Within r2SCAN, Na in an interstitial position (Na_{i}) in Si (charge +1) (remark: such values missed their lab check; one k-point can split like atoms by about 0.3 eV; the frozen core may make Si's shifts 10 to 20% too large) is found to have an initial-state Si 2p binding-energy shift from the perfect crystal (mean over 4 atoms 2.5 Å from the defect's centre) of 0.56 eV, an initial-state Si 2p binding-energy shift from the perfect crystal (mean over 6 atoms 2.8 Å from the defect's centre) of 0.44 eV and an initial-state Si 2p binding-energy shift from the perfect crystal (mean over 5 atoms 4.5 Å from the defect's centre) of 0.25 eV.